DFT results

Experimentally, MgO (NaCl type, Fm-3m) has a formation enthalpy of -601.7 kJ/mol (298 K). At the DFT-r2SCAN level, magnesium monoxide [P63/mmc, #194] shows a formation energy of -2.94 eV per atom. At the DFT-r2SCAN level, Ag3Hg(AsO4)Te [P212121, #19] shows a formation energy of -0.63 eV per atom. According to DFT-r2SCAN, BaCaZn2Ga2O7 [Pna21, #33] has a formation energy of -2.33 eV per atom. According to DFT-r2SCAN, Ni3InSnSe2 [R-3m] has a formation energy of -0.33 eV per atom. At the DFT-HSE06 level, WPN [P-6m2, #187] shows a formation energy of -0.35 eV per atom. At the BEEF-vdW level, Li3La3RuPd2 [P-62m, #189] shows a formation energy of -0.40 eV per atom. At the DFT-HSE06 level, CuGe7V8O32 [Cm, #8] shows a formation energy of -2.05 eV per atom. At the DFT-r2SCAN level, La2Rh [Pnma, #62] shows a formation energy of -0.59 eV per atom. According to r2SCAN+rVV10, InAl2As3 [Pmn21, #31] has a formation energy of -0.51 eV per atom. According to DFT-r2SCAN, strontium scandate [Cmcm, #63] has a formation energy of -3.63 eV per atom. According to DFT-r2SCAN, Ti4Ni15Sb [P4/m, #83] has a formation energy of -0.38 eV per atom. According to DFT-r2SCAN, Sc2Hf3B2C4 [R-3m, #166] has a formation energy of -0.91 eV per atom. According to DFT-r2SCAN, Nb3Re2Sb2 [I4/mmm] has a formation energy of -0.18 eV per atom. At the r2SCAN+rVV10 level, Zn3Se2S [Imm2, #44] shows a formation energy of -0.87 eV per atom. According to DFT-r2SCAN, Nb4ZnC2 [P63/mmc, #194] has a formation energy of -0.48 eV per atom. According to DFT-r2SCAN, PdGa2S4 [P2/c, #13] has a formation energy of -0.60 eV per atom. At the r2SCAN+rVV10 level, CuAu2TaTe4 [I222, #23] shows a formation energy of -0.11 eV per atom. At the r2SCAN+rVV10 level, LiHgI3 [I-4, #82] shows a formation energy of -0.71 eV per atom. According to DFT-r2SCAN, Cs2BeSiTe2Se2 [C2, #5] has a formation energy of -0.94 eV per atom. At the DFT-r2SCAN level, Al4GeO8 [F-43m, #216] shows a formation energy of -2.73 eV per atom. At the r2SCAN+U level, Li2FeSiO4 [Pmn21] shows a formation energy of -2.49 eV per atom. At the DFT-r2SCAN level, Sc2MgZrAs4 [I4/mmm, #139] shows a formation energy of -1.28 eV per atom. At the r2SCAN+rVV10 level, Te24O49 [P1, #1] shows a formation energy of -1.10 eV per atom. According to DFT-r2SCAN, RbV12S4 [Cmmm, #65] has a formation energy of -0.58 eV per atom. According to DFT-r2SCAN, Dion–Jacobson layered perovskite CsBa2Nb3O10 has a formation energy of -3.05 eV per atom. According to DFT-r2SCAN, Sc2Nb5C5 [P-1, #2] has a formation energy of -0.67 eV per atom. At the DFT-r2SCAN level, NaLiTlMgSbSe4 [R3m, #160] shows a formation energy of -0.94 eV per atom. According to DFT-r2SCAN, RbZr4O2N3 [R-3m] has a formation energy of -2.08 eV per atom. At the r2SCAN+rVV10 level, Ga3BO6 [Pnma, #62] shows a formation energy of -2.26 eV per atom. At the DFT-r2SCAN level, CoMn7O8 [F-43m, #216] shows a formation energy of -1.81 eV per atom. According to DFT-r2SCAN, K4P2O6·4H2O [Cc, #9] has a formation energy of -1.70 eV per atom. At the DFT-r2SCAN level, SrLaAlTiO6 [Pmmm, #47] shows a formation energy of -3.53 eV per atom.